Calculated properties

DFT (PBE) predicts that half-Heusler PtScSb [No. 216] has a reciprocal of the direction-averaged inverse hole effective mass of 0.205 m0, a Hill shear modulus of 53.44 GPa, a Hill-averaged Young's modulus of 138.4 GPa, a C11 of 169.9 GPa and a C12 of 83.65 GPa. DFT (PBE) gives SnCdSi2O7 [No. 5] (+1.5% (001) biaxial strain, out-of-plane dimension fixed) a reciprocal of the direction-averaged inverse hole effective mass of 2.071 m0, a strain energy Es of 4.994 meV atom⁻¹ and a direction-averaged in-plane stress σip (positive for tension) of 4.569 GPa. DFT (PBE) predicts that Lu2TaNbO8 [P2] (+1.2% biaxial strain in the (010) plane) has a reciprocal of the direction-averaged inverse hole effective mass of 1.839 m0 and a direction-averaged in-plane stress σip (positive for tension) of 3.517 GPa. WC predicts that β-Ge3N4 (ε_biax = -1.2% in the (0001) plane) has a reciprocal of the direction-averaged inverse hole effective mass of 1.745 m0. AM05 predicts that TiSiO4 [No. 65] has a reciprocal of the direction-averaged inverse hole effective mass of 1.742 m0. DFT-LDA gives ZnHgMgTe3 [No. 44] (uniaxial strain ∥ [010]: +1%) a reciprocal of the direction-averaged inverse hole effective mass of 0.148 m0. DFT (PBE) gives Ga3PAs2 [No. 8] (uniaxial strain ∥ [001]: +2.4%) a reciprocal of the direction-averaged inverse hole effective mass of 0.103 m0, a strain energy Es of 3.744 meV atom⁻¹ and a uniaxial tensile stress (negative in compression) of 2.278 GPa. r2SCAN meta-GGA predicts that Li2GeMoO6 [No. 148] (under 8 GPa) has a reciprocal of the direction-averaged inverse hole effective mass of 1.797 m0.